DFT results

MACE-MPA-0 (machine-learned potential) run on ordered Hf0.2Ti0.8N (space group I4/mmm) finished: B_0 = 248 GPa
GGA-PBEsol run on InGa2AlS6 (space group C2/c) finished: effective mass of electrons = 0.17 m₀
r²SCAN run on CoNi2Se4 (space group C2/m), (010) surface, 9.0 Å film finished: DOS within ~0.2 eV of E_F = 0.483 states/eV per atom
HSE run on Zr2PdGa (space group P4/mmm), (110) face, 6.4 Å film finished: DOS within ~0.2 eV of E_F = 0.629 states/eV per atom
GGA-PBEsol run on Nb3S4 (space group P63/m), V substituting for Nb, 1 in 12 finished: substitution energy = 0.42 eV
r²SCAN-L run on NiAs-type TiSe (space group P63/mmc), Pt substituting for Ti, 1 in 18 (remark: doubtful: it includes the strain energy of another functional's geometry) finished: substitution energy = 2.26 eV
sX-LDA run on FrTe (space group Pbam), Se_Te defect, 1 in 16 finished: computed largest spacing between adjacent energy levels near the Fermi level = 1.347 eV, computed electronic gap between occupied and empty levels = 1.347 eV
DFT-LDA run on HfZr4Zn3 (space group P4/mmm), W_Zr defect (next to 4 Hf, 4 Zn and 4 Zr), 1 in 16 (remark: doubtful: it includes the strain energy of another functional's geometry) finished: substitution energy = 1.03 eV
GGA-PBEsol run on Cs2NaLiTeSe (space group I212121) finished: hole effective mass m_h* harmonically averaged over directions = 0.888 m₀, arithmetic mean of the Voigt and Reuss shear moduli = 8.88 GPa, E_VRH = 22.85 GPa, maximum zone-centre vibrational frequency of the computational cell = 272.2 1/cm, Cs2NaLiTe2–Cs2NaLiSe2 mixing energy (P-4m2 endmembers as reference) = 10.45 meV per atom, ν_H = 0.286
optPBE-vdW run on Zr6GaBi2 (space group P-62m), (10-10) face, 13.3 Å film finished: DOS within ~0.2 eV of E_F = 0.967 states/eV per atom
DFT-LDA run on In5PAs4 (space group Imm2), (100) surface, 8.5 Å film finished: ionisation energy = 5.15 eV
r²SCAN+SOC run on In9SnBi2 (space group P4/mmm), neutral In_Bi defect, 24-atom cell (remark: doubtful: the cells may differ in a second way, such as a distortion that only some of them made, so their differences needn't come from the stated change) finished: DOS within ~0.4 eV of E_F = 0.440 states/eV per atom
WC run on Mg7InSn2 (space group I4/mmm), (100) face, 9.6 Å film (remark: doubtful: it includes the strain energy of another functional's geometry) finished: surface energy σ = 0.63 J/m2
GGA-PBEsol run on Hf2Te (space group C2/m), (100) face, 22.6 Å film finished: E_vac − E_F = 4.03 eV
DFT-LDA run on Sc6O5 (space group C2/m), neutral V_O defect (site 2 of 3), 33-atom cell, O-rich (remark: doubtful: it includes the strain energy of another functional's geometry) finished: E_f = 7.18 eV
HSE06+D3(BJ) run on NbVI6 (space group P-31m), neutral vanadium self-interstitial, 24-atom cell finished: total magnetic moment per cell = 7 μ_B, max. atomic spin moment m_s = 2.804 μ_B
r²SCAN run on Hf2Co3Si4 (space group P21/c), (001) face, 7.2 Å film finished: E_vac − E_F = 4.51 eV
MVS run on La3B2N4, (100) film, about 7 Å thick, with Y for the outermost La finished: E_vac − E_F = 3.17 eV
vdW-DF2 run on MgZn3Cd6S2Te8 (space group P1) (remark: doubtful: it includes the strain energy of another functional's geometry) finished: formation energy per atom = -0.54 eV/atom
PET-MAD-S 1.6 (machine-learned potential) run on Zr6NbMoC8 (space group C2/m), neutral Nb_Zr defect (site 3 of 3), 48-atom cell, from the pure elements finished: E_f = 0.58 eV
HSE run on CaZrAs2O8 (space group C2/m) finished: hole effective mass m_h* harmonically averaged over directions = 2.382 m₀
GGA-PBEsol run on SnSi10C (space group Pm), neutral Si vacancy (site 1 of 10), 48-atom cell (remark: doubtful) finished: total magnetic moment per cell = 0.186 μ_B, max. atomic spin moment m_s = 0.017 μ_B
r²SCAN run on ZrTi3V6Ir2 (space group R3m) finished: formation energy per atom = -0.45 eV/atom
r²SCAN run on ordered Mg0.75Zn0.25O (space group P-43m), N_O defect, 1 in 16 finished: a-axis lattice constant = 4.567 Å, average bond length at the dopant site (4 nearest neighbors) = 2.022 Å, ΔV/V (per-atom volumes) = 0.785 %